Cleavage through a sheet of Fe on Co sites in the (111) plane of CoSi2 (Fm-3m) (fluorite-type structure, 2.05 Fe per nm² or 1 per 4 primitive cells of the plane, neutral cell, cut between atomic planes 1.53 Å apart, with Si outermost on both sides) was studied in r2SCAN+rVV10 on r2SCAN geometries (remark: not checked against measurements), where its change in work of separation per Fe solute atom vs. the undoped crystal, without surface relaxation equals -0.19 eV, its rigid-block cohesive strength estimated at the separation of maximum traction in r2SCAN equals 31.6 GPa and its peak traction change Δσ$_{max}$/σ$_{max}$,0 relative to the pure crystal (estimated at the r²SCAN peak opening) equals -0.8 %.